Simulation summary

monoclinic HfO2 (P21/c), Ba on Hf's site next to S on O's site, charge -2, on the O site with 3 Hf at 2.04 to 2.14 Å, atom: Ba with 6 O at 2.37 to 2.67 Å and 1 S at 2.87 Å, part of the defect
functional: r²SCAN
net Bader charge on Ba in the ground state: 1.53 e